Calculated properties

## Cd6HgTe7 (P1, No. 1)
HSE06 results
theoretical widest gap near the Fermi level: 1.248 eV
theoretical gap between filled and empty levels: 1.248 eV